Crystal & Symmetry & System & Method & Result \\
\hline
hexagonal zirconium disulphide & P6$_3$mc, no. 186 & under uniaxial strain of +3.6% in the [0001] direction, other dimensions fixed & r2SCAN+D3(BJ) & energy relative to the unstrained cell 2.474 meV/atom; uniaxial stress, positive in tension 0.959 GPa \\
1T-HfSe2 & P-3m1 & +1.5% biaxial strain in the (0001) plane, other dimensions held & PET-OMat-S+D3(BJ) (machine-learned potential) & energy relative to the unstrained cell 5.002 meV/atom; mean in-plane stress, positive in tension 2.117 GPa \\
zinc-blende cadmium monosulfide & F$\bar{4}$3m, no. 216 & shear strain of +4.5% between the [001] and [110] directions & r²SCAN & energy relative to the unstrained cell 4.144 meV/atom; shear stress 1.163 GPa \\
cubic Fe$_3$V & Pm$\bar{3}$m, no. 221 & uniaxial strain ε = -0.5% along [111] & CHGNet 0.3.0 (machine-learned potential) & energy relative to the unstrained cell 0.185 meV/atom; uniaxial stress, positive in tension -1.028 GPa \\